Computed values

Crystal & System & Theory & Remark & Result \\
\hline
hydrogen interstitial (H_i) in a-In-Ga-Sn-O with In:Ga:Sn = 4:1:1 & 155-atom model no. 2 & r2SCAN + transition-state theory & a learned potential made the glass; the activation energy is too high, to judge by measurements on In-Ga-Zn oxides & log10 of the defect diffusion coefficient in cm²/s for charge state +1 at 100 °C -17.3; log10 of the defect diffusion coefficient in cm²/s for charge state +1 at 200 °C -14.1; log10 of the defect diffusion coefficient in cm²/s for charge state +1 at 300 °C -12.0; log10 of the defect diffusion coefficient in cm²/s for charge state +1 at 400 °C -10.5 \\
oxygen vacancy (V_O) in a-In₂O₃ & 180-atom model no. 2 & r2SCAN + transition-state theory & a learned potential made the glass; not checked against measurements; corrected for the glass's own relaxation & log10 of the defect diffusion coefficient in cm²/s for charge state +2 at 100 °C -19.7; log10 of the defect diffusion coefficient in cm²/s for charge state +2 at 200 °C -15.8; log10 of the defect diffusion coefficient in cm²/s for charge state +2 at 300 °C -13.2; log10 of the defect diffusion coefficient in cm²/s for charge state +2 at 400 °C -11.4 \\
H interstitial in an amorphous In-Ga mixed oxide (In:Ga = 1:5 by moles of metal) & 180-atom model no. 4 & HSE06 + transition-state theory with r2SCAN prefactors & a learned potential made the glass; the activation energy is too high, to judge by measurements & lg(D / cm² s⁻¹) at 100 °C, Fermi level at EC, with trapping at charge -1 -18.7; lg(D / cm² s⁻¹) at 200 °C, Fermi level at EC, with trapping at charge -1 -15.0; lg(D / cm² s⁻¹) at 300 °C, Fermi level at EC, with trapping at charge -1 -12.6 \\
H interstitial in an amorphous In-Sn mixed oxide (In:Sn = 5:1 by moles of metal) & average over samples & HISS + transition-state theory with r2SCAN prefactors & a learned potential made the glass; the activation energy is too high, to judge by measurements on In-Ga-Zn oxides & lg(D / cm² s⁻¹) at 100 °C, Fermi level at EC, with trapping at charge -1 -20.5; lg(D / cm² s⁻¹) at 200 °C, Fermi level at EC, with trapping at charge -1 -16.4; lg(D / cm² s⁻¹) at 300 °C, Fermi level at EC, with trapping at charge -1 -13.8; lg(D / cm² s⁻¹) at 400 °C, Fermi level at EC, with trapping at charge -1 -11.9 \\
hydrogen interstitial (H_i) in low-density amorphous InGaZnO₄, density 5.24 g/cc & 168-atom model no. 1 & r2SCAN + transition-state theory & a learned potential made the glass; the activation energy is too high, to judge by measurements & lg(D / cm² s⁻¹) at 100 °C, Fermi level at EC, with trapping at charge -1 -18.0; lg(D / cm² s⁻¹) at 200 °C, Fermi level at EC, with trapping at charge -1 -14.6; lg(D / cm² s⁻¹) at 300 °C, Fermi level at EC, with trapping at charge -1 -12.3; lg(D / cm² s⁻¹) at 400 °C, Fermi level at EC, with trapping at charge -1 -10.7 \\
interstitial H in amorphous In-Si oxide (In:Si = 5:1) & 155-atom sample no. 2 & HSE06 (relaxed in HSE06) + transition-state theory with r2SCAN prefactors & a learned potential made the glass; the activation energy is too high, to judge by measurements on In-Ga-Zn oxides & log10 of the defect diffusion coefficient in cm²/s for charge state +1 at 100 °C -18.4; log10 of the defect diffusion coefficient in cm²/s for charge state +1 at 200 °C -14.8; log10 of the defect diffusion coefficient in cm²/s for charge state +1 at 300 °C -12.4; log10 of the defect diffusion coefficient in cm²/s for charge state +1 at 400 °C -10.8 \\
interstitial H in amorphous Ga2O3 & 180-atom sample no. 3 & HSE06 (relaxed in HSE06) + transition-state theory with r2SCAN prefactors & a learned potential made the glass; the activation energy is too high, to judge by measurements & log10 of the defect diffusion coefficient in cm²/s for charge state +1 at 100 °C -14.3; log10 of the defect diffusion coefficient in cm²/s for charge state +1 at 200 °C -11.8; log10 of the defect diffusion coefficient in cm²/s for charge state +1 at 300 °C -10.2; log10 of the defect diffusion coefficient in cm²/s for charge state +1 at 400 °C -9.0 \\
H interstitial in an amorphous In-Ti mixed oxide (In:Ti = 5:1 by moles of metal) & 155-atom model no. 6 & HISS + transition-state theory with r2SCAN prefactors & a learned potential made the glass; the activation energy is too high, to judge by measurements on In-Ga-Zn oxides & log10 of the defect diffusion coefficient in cm²/s for charge state +1 at 100 °C -19.4; log10 of the defect diffusion coefficient in cm²/s for charge state +1 at 200 °C -15.4; log10 of the defect diffusion coefficient in cm²/s for charge state +1 at 300 °C -12.8; log10 of the defect diffusion coefficient in cm²/s for charge state +1 at 400 °C -10.9 \\
oxygen vacancy in amorphous In–Ga–Zn–O (In:Ga:Zn = 10:1:1) & average over samples & r2SCAN + transition-state theory & a learned potential made the glass; not checked against measurements & log10 of the defect diffusion coefficient in cm²/s for charge state +2 at 100 °C -18.9; log10 of the defect diffusion coefficient in cm²/s for charge state +2 at 200 °C -15.3; log10 of the defect diffusion coefficient in cm²/s for charge state +2 at 300 °C -13.0 \\
H interstitial in an amorphous In-Mg mixed oxide (In:Mg = 5:1 by moles of metal) & 145-atom model no. 1 & HSE06 + transition-state theory with r2SCAN prefactors & a learned potential made the glass; the activation energy is too high, to judge by measurements on In-Ga-Zn oxides & log10 of the defect diffusion coefficient in cm²/s for charge state +1 at 100 °C -19.1; log10 of the defect diffusion coefficient in cm²/s for charge state +1 at 200 °C -15.6; log10 of the defect diffusion coefficient in cm²/s for charge state +1 at 300 °C -13.3; log10 of the defect diffusion coefficient in cm²/s for charge state +1 at 400 °C -11.7 \\
oxygen vacancy in amorphous indium–zinc oxide (In:Zn atomic ratio 1:2) & 156-atom model no. 1 & DD-PBE0 + transition-state theory with r2SCAN prefactors & a learned potential made the glass; not checked against measurements & log10 of the defect diffusion coefficient in cm²/s for charge state +2 at 100 °C -19.1; log10 of the defect diffusion coefficient in cm²/s for charge state +2 at 200 °C -15.3 \\
interstitial H in amorphous In-Zn oxide (In:Zn = 2:1) & mean over samples & HISS + transition-state theory with r2SCAN prefactors & a learned potential made the glass; the activation energy is too high, to judge by measurements & lg(D / cm² s⁻¹) at 100 °C, Fermi level at EC, with trapping at charge -1 -19.4; lg(D / cm² s⁻¹) at 200 °C, Fermi level at EC, with trapping at charge -1 -15.5; lg(D / cm² s⁻¹) at 300 °C, Fermi level at EC, with trapping at charge -1 -13.0 \\
hydrogen interstitial (H_i) in a-In-Sn-Zn-O with In:Sn:Zn = 1:1:1 & 150-atom model no. 3 & r2SCAN + transition-state theory & a learned potential made the glass; the activation energy is too high, to judge by measurements on In-Ga-Zn oxides & log10 of the defect diffusion coefficient in cm²/s for charge state +1 at 100 °C -15.9; log10 of the defect diffusion coefficient in cm²/s for charge state +1 at 200 °C -13.2; log10 of the defect diffusion coefficient in cm²/s for charge state +1 at 300 °C -11.5; log10 of the defect diffusion coefficient in cm²/s for charge state +1 at 400 °C -10.2 \\
H interstitial in an amorphous In-Hf mixed oxide (In:Hf = 5:1 by moles of metal) & 155-atom model no. 3 & r2SCAN + transition-state theory & a learned potential made the glass; the activation energy is too high, to judge by measurements on In-Ga-Zn oxides & log10 of the defect diffusion coefficient in cm²/s for charge state +1 at 100 °C -16.8; log10 of the defect diffusion coefficient in cm²/s for charge state +1 at 200 °C -13.6; log10 of the defect diffusion coefficient in cm²/s for charge state +1 at 300 °C -11.5; log10 of the defect diffusion coefficient in cm²/s for charge state +1 at 400 °C -10.1 \\
H interstitial in amorphous SnO₂ & 156-atom model no. 5 & HSE06 + transition-state theory with r2SCAN prefactors & a learned potential made the glass; the activation energy is too high, to judge by measurements on In-Ga-Zn oxides & log10 of the defect diffusion coefficient in cm²/s for charge state +1 at 100 °C -16.1; log10 of the defect diffusion coefficient in cm²/s for charge state +1 at 200 °C -13.0; log10 of the defect diffusion coefficient in cm²/s for charge state +1 at 300 °C -11.0; log10 of the defect diffusion coefficient in cm²/s for charge state +1 at 400 °C -9.6 \\
oxygen vacancy in amorphous indium–zinc oxide (In:Zn atomic ratio 1:3) & 153-atom model no. 5 & HISS + transition-state theory with r2SCAN prefactors & a learned potential made the glass; not checked against measurements & log10 of the defect diffusion coefficient in cm²/s for charge state +2 at 100 °C -20.4; log10 of the defect diffusion coefficient in cm²/s for charge state +2 at 200 °C -16.0; log10 of the defect diffusion coefficient in cm²/s for charge state +2 at 300 °C -13.2; log10 of the defect diffusion coefficient in cm²/s for charge state +2 at 400 °C -11.2 \\
interstitial H in amorphous In-Ga-Mg oxide (In:Ga:Mg = 1:1:1) & 154-atom sample no. 3 & HISS + transition-state theory with r2SCAN prefactors & a learned potential made the glass; the activation energy is too high, to judge by measurements on In-Ga-Zn oxides & lg(D / cm² s⁻¹) at 100 °C, Fermi level at EC, with trapping at charge -1 -21.9; lg(D / cm² s⁻¹) at 200 °C, Fermi level at EC, with trapping at charge -1 -17.5; lg(D / cm² s⁻¹) at 300 °C, Fermi level at EC, with trapping at charge -1 -14.6; lg(D / cm² s⁻¹) at 400 °C, Fermi level at EC, with trapping at charge -1 -12.6 \\